Computed values

At the r2SCAN level, cubic ZnNaK2F6 in Fm-3m (remark: doubtful: two programs disagree under PBEsol) shows a softest optical mode frequency at q = 0 (negative if unstable) of 21.73 cm⁻¹.
According to r²SCAN+SOC, tetragonal GaZrSc2 in P4/mmm has a cell volume per atom of 21.3 Å³ per atom.
At the r2SCAN level, orthorhombic CuLa2Si in Pmmm shows a ρ of 6.143 g cm⁻³, a mean nearest-neighbour distance of 3.182 Å, an a-axis lattice constant of 3.503 Å, a cell parameter along the b axis of 3.905 Å, a c-axis lattice parameter of 7.302 Å and a mean Cu-site bond distance (CN = 14) of 3.421 Å.
According to r2SCAN, tetragonal AlGa2InAs4 in I-42m has an a-axis lattice constant of 5.776 Å, a c-axis lattice parameter of 11.56 Å, a ρ of 5.002 g cm⁻³ and a mean nearest-neighbour distance of 2.478 Å.
According to HISS, tetragonal FeNb2 in I4/mcm has a softest optical mode frequency at q = 0 (negative if unstable) of -228.8 cm⁻¹.
At the r²SCAN-L level, Hf2Zr2CN3 in P4/mmm shows a calculated E_gap of 0.00 eV.
According to rVV10, gray As (-3% uniaxial deformation along [11-20]) has a softest optical mode frequency at q = 0 (negative if unstable) of 182.7 cm⁻¹.
According to PBEsol, tetragonal InZnAu4Ca in I-4m2 has an electronic DOS in a window of about ±0.2 eV centered on the Fermi energy of 0.368 states/eV per atom, a G_VRH of 23.62 GPa, a Young's modulus E in the Hill approximation of 65.95 GPa, an elastic modulus C11 of 140.0 GPa, an elastic modulus C12 of 104.6 GPa and an elastic modulus C13 of 71.63 GPa.
At the PET-OMat-S (machine-learned potential) level, orthorhombic Ir2Y2Mg in Immm (P = 1.5 GPa) shows a cell volume per atom of 20.8 Å³ per atom.
At the r²SCAN+rVV10 level, triclinic VCaBr5Cl in P1 shows a hole effective mass (harmonic mean over directions) of 5.096 m_0 and a maximum atom-resolved spin moment of 1.070 μB.
According to r2SCAN, rhombohedral HfHgCl6 in R-3 (+4.5% uniaxial deformation along [0001]) (remark: without LO-TO splitting) has a highest Γ-point phonon frequency of 335 cm⁻¹.
At the r2SCAN level, Rb3NbSeTe3 in R3m (+2.4% biaxial strain in the (0001) plane) (remark: without LO-TO splitting) shows a highest Γ-point phonon frequency of 318 cm⁻¹.
According to evGW@r²SCAN, orthorhombic SnCd2O4 in Pbam (ε_biax = +2.4% in the (100) plane, all other strains zero) has a calculated Eg^dir of 1.679 eV.
At the LDA level, trigonal Ga3Al3P2Bi4 in P3m1 shows a calculated E_gap of 0.00 eV.
At the r2SCAN level, orthorhombic AgLaCaSeTe2 in Cmcm shows a ΔEf of -1.51 eV per atom.
According to LDA, antifluorite Li2O has a calculated Eg^dir of 5.584 eV.